Calculated properties

Formula  Space group  Case  Method  Remark  Highest stable charge state [e]  Lowest stable charge state [e]
BiSbTe3  P2/m  interstitial As, an ordered alloy  HSE06 hybrid DFT  a lower state may be missing; a further charge may be stable; this method missed its lab check  3  -1